Computed values

formula	symmetry	case	theory	result
CsPb(CO3)F	P-6m2	(10-11) surface, ending in F over Pb, from the bulk band edges	DFT (r2SCAN)	electron affinity 2.46 eV
TiRuRhGa	F-43m	(111) surface, ending in half a plane of Ti over Ru	DFT (r2SCAN)	E_vac − EF 3.40 eV